monoclinic Ra2Cu2NpSe5 [#12] / r2SCAN+rVV10 / mean electron effective mass: 6.80 electron masses
tetragonal Cs2CdBr2Cl2 [#139] / r2SCAN+rVV10 / mean electron effective mass: 0.48 electron masses
Na3Ta3WN8 [R-3m] / DFT (r2SCAN) / mean electron effective mass: 0.81 electron masses
C-type Lu2Si2O7 / DFT (r2SCAN) / mean electron effective mass: 0.49 electron masses